Simulation summary

Q: What does PBEsol on HSE06 geometries give for a substitutional Tc impurity at the Sn site (TcSn) in rutile stannic oxide (space group P42/mnm) (charge +2, spin 1/2, about D2h symmetry, nucleus: Tc with 6 O at 1.89 to 1.93 Å, part of the defect and with the most spin) (remark: not checked against measurements)?
A: The ⁹⁹Tc nuclear quadrupole coupling constant (NQCC), eQV_zz/h is -22.4 MHz.

Q: What does optB88-vdW//rev-vdW-DF2 give for cyclo[C(CH3)(SiCl3)CHCHCHCH]* → (MeCp)* + SiCl3* on the Si-terminated ZrSi2(021) surface (axes c < a < b) (remark: not checked against measurements)?
A: The ΔE_rxn (species adsorbed separately) is -1.04 eV.

Task: estimate the harmonic transition-state theory on r2SCAN+rVV10//rev-vdW-DF2 result for the formation of Ru(CH3CH(CH2)CH3)Cl(CO)3* and Al(CH3CH(CH2)CH3)2Cl* from RuCl(CO)3* and Al(CH3CH(CH2)CH3)3Cl* on the Al/Ru-terminated RuAl(110) slab (remark: the same calculation in rev-vdW-DF2 missed its lab check on barriers; a much lower path may exist; the slab's lower magnetic state isn't used).
Answer: 200 °C forward rate constant per site at unit coverages, log10(k/s⁻¹) -10.3, 300 °C forward rate constant per site at unit coverages, log10(k/s⁻¹) -6.0 and 400 °C forward rate constant per site at unit coverages, log10(k/s⁻¹) -3.0

Q: What does r²SCAN give for silicon carbide (SiC) (space group F-43m) (stretched along [100] with all other stress components relaxed to a constant 2 GPa hydrostatic tension, stress and strain in excess of their hydrostatic values)?
A: The lateral strain normal to both the tensile axis and [010] at 30% elongation is -1.2 %, the lateral strain normal to both the tensile axis and [010] at 32.5% elongation is -0.9 %, the lateral strain normal to both the tensile axis and [010] at 35% elongation is -0.8 %, the lateral strain normal to both the tensile axis and [010] at 37.5% elongation is -0.6 % and the lateral strain normal to both the tensile axis and [010] at 40% elongation is -0.7 %.

Q: What does HSE give for the B–C complex (BSi–CN) in sinoite (disilicon dinitride oxide) (lowest-energy configuration for each charge state) (remark: not checked against measurements)?
A: The Ω_rel at q = 0 is -9.7 Å^3, the dE_f/dε for biaxial strain in the (001) plane, tension positive, q = 0 is 223 meV/% and the formation energy change per unit tensile strain under [100] uniaxial stress, defect charge 0 is 153 meV/%.

Task: estimate the r2SCAN+rVV10 result for the band of the rock of CH3 bonded to Si (mixed with the antisymmetric Si-C stretch of CH3 bonded to Si; bend of OH bonded to two Hf; the 2nd highest in wavenumber of 3 such; 2 modes per cell) at the reacting site after the step O-H* + SiMe3(NMe2) → O-SiMe3* + HNMe2 on amorphous HfO2 with 6.7 OH per nm² (1.2 nm² cell) (remark: such values missed their lab check in r2SCAN+rVV10; one small patch, and a learned potential made the glass; the product may have lower forms).
Answer: intensity-weighted mean harmonic frequency 742 1/cm and harmonic frequency of the deuterated isotopologue (D replacing H) 601 1/cm

Q: What does PBE0-D3(BJ)//ωB97X-D3(BJ) give for the homogeneous gas-phase protolytic reaction between SiH2Cl2 and HBr producing SiHBrCl2 and H2 (remark: the same calculation in ωB97M-V missed its lab check on activation energies)?
A: The activation enthalpy at 298 K relative to the separated reactants on the singlet surface is 130.5 kJ/mol.

Task: estimate the PBEsol on r2SCAN geometries result for vacancy-mediated migration of Ga in tantalum monocarbide (TaC) (space group Fm-3m) (substituting for C, as a complex with a vacant C site) (remark: not checked against measurements; activation energies built on it missed their lab check).
Answer: migration barrier in all three dimensions 3.42 eV and highest saddle-point energy for solute jumps, relative to the most stable solute–vacancy pair 3.42 eV

Q: What does rev-vdW-DF2 give for the band of the antisymmetric C-H stretch of CH2 bonded to two C (one mode per cell) at the reacting site after the step N-H* + Ru(EtCp)(dmpd) → N-Ru(EtCp)* + Hdmpd (dmpd = 2,4-dimethylpentadienyl) on β-Si3N4(0001) with 6.0 NH2/nm² and 6.0 NH/nm² (in-plane cell area of 1.5 nm²) (remark: the product may have lower forms)?
A: The ⟨d⟩ of the stretching bonds is 1.106 Å.

Q: What does TASK give for oxygen interstitial near the heterointerface of an amorphous HfO2 film on amorphous Al2O3 (5.5 Å from interface 1 in a-Al2O3, coordinated by 1 Al and 1 O in the +1 charge state and by 3 Al in the -2 charge state) (remark: one site in one model; shallow levels aren't counted)?
A: The q(EF = E_VBM), a-HfO2 is 1 e and the stable charge state at the CBM of amorphous HfO2 is -2 e.

Q: What does r2SCAN+rVV10 give for an isolated slab with 6 metal-atom layers built from bulk ferroelectric Pca21 HfO2 in the (111) orientation (polar axis c, with 1 × (OH⁻ added on the positive face and H⁺ added on the negative face), doped with 1 Si for Hf per 45 Å² cell, dopants in the outermost cation layer at the polarization's positive face) (remark: this method missed its lab check)?
A: The E_seg (vs. middle of the slab, negative = favorable) is -1.394 eV per Si.

Task: estimate the transition-state theory with Eckart tunneling on r2SCAN-D4//ωB97X-D3(BJ) result for the homogeneous gas-phase protolytic reaction between W(CH3)5(NH2) and NH3 producing W(CH3)4(NH2)2 and CH4 (remark: the same calculation in ωB97M-V missed its lab check on rates).
Answer: log10 rate constant (cm3 molecule-1 s-1, 100 °C, high-P limit) -21.5, log10 rate constant (cm3 molecule-1 s-1, 200 °C, high-P limit) -20.2, log10 rate constant (cm3 molecule-1 s-1, 300 °C, high-P limit) -19.3 and log10 rate constant (cm3 molecule-1 s-1, 400 °C, high-P limit) -18.6

Q: What does ωB97X-D3(BJ) give for the pre-reactive complex in the gas-phase reaction of GaF3 with HN(CH3)2 forming Ga(N(CH3)2)F2 and HF (multiplicity: singlet)?
A: The entropy minus the summed entropies of the isolated reactants, all at 1 bar and 298 K is -158.6 J/(mol K) and the Hirshfeld partial charge summed over the first reactant's atoms is -0.39 e.

Q: What does PBEsol ΔSCF on r2SCAN+rVV10 geometries give for a C atom (in C8H13Pt; bonded to 3 H and Pt; one of 2 alike) of reacted Pt(MeCp)Me3 (split into C8H13Pt (on Ge) and CH3 (on Ge)) on clean Ge(100)-p(2×2) with buckled dimers (0.78 nm⁻² coverage) (remark: not checked against measurements; other products may be lower)?
A: The core-level C 1s binding-energy shift (relative to C bonded to 3 H and Pt in gaseous Pt(MeCp)Me3) is -0.70 eV.

Task: estimate the RPBE on rescaled r2SCAN geometries result for one additional B atom incorporated in an amorphous Al60Ti40 matrix (in one cell, at the most stable site, with nearby atoms Al 2.19, Al 2.22, Al 2.25, Al 2.32, Ti 2.35, Ti 2.41, Ti 2.44, Ti 2.64 Å away, without zero-point energy) (remark: not checked against measurements; a learned potential made the glass).
Answer: Es at the most stable site per atom (α-rhombohedral B reference) -0.83 eV

Task: estimate the r²SCAN result for an O atom (bonded to 1 In and 2 Ga; 2.87 Å from the defect) at an O vacancy holding one H (charge +1; as H on metal; the missing O was bonded to 1 In, 2 Ga and 1 Zn; nearest metals Ga at 1.8 Å, Zn at 2.1 Å, Ga at 2.3 Å, In at 2.4 Å and Ga at 3.5 Å) in amorphous oxide with a metal composition of In:Ga:Zn = 1:4:1 (remark: not checked against measurements; a learned potential made the glass; without the cell's charged background, about 0.2 eV higher per unit of positive charge; with the core hole its sign may differ).
Answer: initial-state chemical shift of the O 1s binding energy from its mean in the defect-free film 0.23 eV and O 1s binding energy shift without final-state effects, relative to the same atom in the absence of the defect 0.19 eV

Task: estimate the HSE result for the Al–Li complex (AlGa–LiGa) in β-gallium(III) oxide (space group C2/m) (charge 0, spin 1, on the Ga site with 4 O at a mean 1.84 Å and the Ga site with 6 O at a mean 2.00 Å, about C1 symmetry, nucleus: O with 3 Ga at 1.85 to 1.99 Å, 3.94 Å from the atom with the most spin).
Answer: PAW-sphere p spin population of the atom 0.111 electrons

Q: What does harmonic transition-state theory on rev-vdW-DF2 give for the reaction HCOOH* → COOH* + H* on Ru(10-15) precovered with 2.2 tmm per nm² (1.35 nm² cell, tmm: trimethylenemethane) (remark: this method missed its lab check on clean surfaces' barriers; the layer rearranges into a lower form than its reference; an adsorbed state may be short-lived; the layer has a lower arrangement that the search missed; the barrier may be too high, as the path starts above the reactants' lowest state; counts from the reactant's rearranged layer; the top may be too high, as its layer is in a higher form than the reactant's; the search may have missed a lower arrangement of the layer)?
A: The log10 of the forward rate constant in s⁻¹ at 200 °C is 7.8, the log10 of the forward rate constant in s⁻¹ at 300 °C is 8.7 and the log10 of the forward rate constant in s⁻¹ at 400 °C is 9.4.

Q: What does r²SCAN give for H interstitial near the o-Hf0.5Zr0.5O2(100)/a-Al2O3 interface (depth of 2.1 Å in amorphous Al2O3 from interface 2, 1 O neighbor(s) in charge state +1, 1 Al neighbor(s) in charge state -1) (remark: one site in one model; a metastable level in HSE06; the same calculation in HSE06 missed its lab check)?
A: The Et − EV (0/-1, o-Hf0.5Zr0.5O2) is 1.46 eV.

Q: What does HSE06 ΔSCF on r2SCAN+rVV10 geometries give for a surface As atom (bonded to 3 Ga and As; 0.2 Å below the adsorbate-free surface's top heavy atom) beside reacted N2O (split into N2 (with no bond to the surface) and O (on Ga)) on bare GaAs(110) (coverage 0.74 per nm²) (remark: its lab check passed, but had no case like this; other products may be lower)?
A: The arsenic 3d5/2 core-electron binding energy shift (ΔCEBE) from the same level in the substrate is 0.51 eV.

Q: What does G0W0@ωB97X-D3(BJ)//ωB97X-D3(BJ) give for gaseous NiCl2(tmeda) (name: dichloro(tetramethylethylenediamine)nickel) (remark: not checked against measurements)?
A: The IE of occupied level 37, numbered from the top with degenerate levels merged is 17.7 eV, the IE of occupied level 38, numbered from the top with degenerate levels merged is 20.0 eV, the IE of occupied level 39, numbered from the top with degenerate levels merged is 21.1 eV, the IE of occupied level 40, numbered from the top with degenerate levels merged is 22.6 eV, the IE of occupied level 41, numbered from the top with degenerate levels merged is 22.7 eV and the IE of occupied level 42, numbered from the top with degenerate levels merged is 22.8 eV.

Task: estimate the HSE result for interstitial H near the interface of GeO2 on Ge(111) (1.5 Å into the amorphous GeO2 from interface 1, bonded to 1 O at charge +1, bonded to 1 O at charge -1) (remark: one site in one model; the H stays a proton, with its electrons on the stack's own atoms; this method missed its lab check).
Answer: vertical charge transition level above the Ge VBM (charge -1 → 0) 0.24 eV, lattice relaxation energy following the vertical -1 → 0 transition 0.37 eV and configuration coordinate displacement ΔQ for the 0/-1 transition 5.9 amu^½ Å

Task: estimate the HSE result for interstitial H near the interface of Si3N4 on the polar faces of GaN (1.0 Å into the amorphous Si3N4 from interface 1, the Ga face, (0001), of GaN against Si3N4, bonded to 1 N at charge +1, bonded to 1 Si at charge -1) (remark: one site in one model).
Answer: total spin moment in charge state +1 0.00 Bohr magnetons, nearest-neighbor distance of the H atom, to N, charge state +1 1.023 Å and q_IAO(H), charge state +1 0.31 e

Q: What does HSE give for the N–H complex (N_O–H_i) in A-type lanthana (charge +1, spin 1/2, on the O site with 6 La at a mean 2.73 Å, about C1 symmetry, nucleus: N with 1 H at 1.03 Å and 6 La at 2.78 to 2.92 Å, part of the defect and with the most spin) (remark: this charge is never the stable one)?
A: The ¹⁴N isotropic hyperfine coupling constant is 19.1 MHz, the ¹⁴N anisotropic hyperfine constant b (A∥ = a + 2b) is 37.8 MHz, the CQ(¹⁴N) is -5.52 MHz, the asymmetry parameter η is 0.89, the ∫(ρ↑ − ρ↓) dV over the atom's Voronoi cell is 0.795 electrons and the spin-up minus spin-down s occupation in the atom's PAW sphere is 0.017 electrons.